- tetragonal In2Cu3Sb in P4/mmm: DFT (LDA) formation energy from the elements 0.3 eV atom⁻¹
- hexagonal Ni2CoPdGe2 in P-6m2: PET-OMat-S (machine-learned potential) formation energy from the elements -0.2 eV atom⁻¹
- trigonal FeLaKCl6 in P312: SevenNet-l3i5 (machine-learned potential) formation energy from the elements -1.8 eV atom⁻¹
- Sr2PtPdPb4 in Amm2: DFT (r2SCAN) formation energy from the elements -0.6 eV atom⁻¹
- rhombohedral SnNS3 in R-3: r2SCAN+rVV10 formation energy from the elements 0.2 eV atom⁻¹
- triclinic C6H3I2NSe3 in P-1: rVV10 formation energy from the elements 0.2 eV atom⁻¹
- orthorhombic Pd5V in Cmmm: DFT-PBEsol formation energy from the elements -0.2 eV atom⁻¹
- tetragonal Mn3Ge in I4/mmm: DFT-PBEsol formation energy from the elements -0.2 eV atom⁻¹
- hexagonal WMnC2 in P6_3/mmc: WC (remark: doubtful: it includes the strain energy of another functional's geometry) formation energy from the elements 0.0 eV atom⁻¹
- orthorhombic AlCuIr in Imma: DFT-PBEsol formation energy from the elements -0.2 eV atom⁻¹
- tetragonal In3BSb4 in P4/mmm: hybrid DFT (HSE06) (remark: doubtful: it includes the strain energy of another functional's geometry) formation energy from the elements 0.4 eV atom⁻¹
- rhombohedral MnLa2CdO6 in R-3: DFT (r2SCAN) formation energy from the elements -2.8 eV atom⁻¹
- orthorhombic AgAl5 in Pmma: PET-OMat-S (machine-learned potential) formation energy from the elements 0.0 eV atom⁻¹
- rhombohedral ZnCd7SeTe7 in R3m: DFT-PBEsol formation energy from the elements -0.4 eV atom⁻¹
- Sn5S2Se2Te in R3m: MACE-MPA-0 (machine-learned potential) formation energy from the elements -0.4 eV atom⁻¹
- monoclinic GaAuOS in P2_1/c: DFT (r2SCAN) formation energy from the elements -1.0 eV atom⁻¹
- monoclinic HfGeSi2O8 in Pm: hybrid DFT (HSE06) (remark: doubtful: it includes the strain energy of another functional's geometry) formation energy from the elements -2.6 eV atom⁻¹
- Hf3ZrSb2As2 in P-3m1, P-3m1 order with 5% unlike pairs: PET-MAD-S 1.6 (machine-learned potential) formation energy from the elements -1.0 eV atom⁻¹
- triclinic Y4N2STeSe in P-1, P-1 order with 60% unlike pairs: DFT-PBEsol formation energy from the elements -1.9 eV atom⁻¹
- Sb6S4Se2Te3 in Cm: r2SCAN+D3(BJ) (remark: doubtful: it includes the strain energy of another functional's geometry) formation energy from the elements -0.2 eV atom⁻¹
- tetragonal Ga2V6C in I4/mmm: BEEF-vdW (remark: doubtful: it includes the strain energy of another functional's geometry) formation energy from the elements -0.3 eV atom⁻¹
- monoclinic Nb6Si2BC in C2/m: vdW-DF-cx (remark: doubtful: it includes the strain energy of another functional's geometry) formation energy from the elements -0.7 eV atom⁻¹
- trigonal CuAg8Sb3 in P3m1: DFT-PBEsol formation energy from the elements 0.2 eV atom⁻¹
- Pb2MgZnTe4 in Pm: PET-MAD-S 1.6 (machine-learned potential) formation energy from the elements -0.6 eV atom⁻¹